When unstrained HgSe (F-43m) is measured, the band gap is 0.0 eV (zero-gap material). r2SCAN meta-GGA predicts that HgSe (P3_221) (-2.25% strain along the [1-100] axis, no transverse cell relaxation) has a calculated E_gap of 1.23 eV.

HSE06 hybrid DFT gives RuCo2Ga (Fm-3m) (in the unit cell of FeCo2Ga) (remark: without LO-TO splitting) a highest Γ-point phonon frequency of 253 cm^-1.

HSE06 hybrid DFT gives Zr4NiGa (I422) a calculated E_gap of 0.00 eV.

DFT-LDA predicts that InAlAsSb (P2221) has a calculated E_gap of 0.22 eV.

MGGAC gives In3GaP3Sb (R3m) (uniaxially strained by +3% along [1-100]) a calculated E_gap of 0.94 eV.

DFT (PBEsol) gives Cu2SiS3 (Cmc2_1) (uniaxially strained by +2% along [100]) (remark: without LO-TO splitting) a highest Γ-point phonon frequency of 534 cm^-1.

r2SCAN meta-GGA gives PtAl4Ge (P4/mmm) a unit-cell edge length a of 4.269 angstrom, a c-axis lattice parameter of 5.857 angstrom, a density of 5.843 g/cm^3 and an avg. NN distance r_NN of 2.554 angstrom.

HSE06 hybrid DFT gives Cs3KAg2As2 (Pm) a formation enthalpy of -0.41 eV per atom.

DFT (PBEsol) predicts that Nb5Hf (C2/m) (in the unit cell of Nb5V) has a lowest ω_opt(Γ) (< 0 if imaginary) of 105.0 cm^-1.

r2SCAN meta-GGA predicts that InGa4AlNP5 (Cm) has a mean shortest distance from In to any other atom of 2.270 angstrom and a mean shortest distance from Ga to any other atom of 2.165 angstrom.

r2SCAN+SOC predicts that Sr3Ga4 (Immm) has a formation enthalpy of -0.53 eV per atom.

HSE06 hybrid DFT gives Zn2GeTe4 (I-42m) a calculated E_gap of 1.35 eV.